Calculated properties

* Si(CH3)4 + AlCl3 → SiCl(CH3)3 + Al(CH3)Cl2 (gas-phase ligand exchange): ωB97X-D3(BJ) length of the reacting Si–C bond in the first reactant 1.88 Å, Si–C Mayer bond order in the first reactant (reacting bond) 1.12, q(Si) (Hirshfeld, reactant 1) 0.39 e, reacting Al-Cl bond distance in reactant 2 2.07 Å, Mayer bond order (MBO) of the reactive Al–Cl bond in the second reactant 1.27, charge on the aluminum centre in the second reactant by Hirshfeld partitioning 0.54 e
* gaseous SiMe3(OAc), name: (acetato)trimethylsilane: ωB97X-D3(BJ) distance from central Si to ligand C 1.860 Å, minimum center–ligand bond length r(Si–O) 1.709 Å, longest Si–O distance from the central atom to a ligand 2.926 Å, smallest C–Si–C bond angle 111 °, θ_max(C–Si–C) 112 °, smallest C–Si–O valence angle 83 °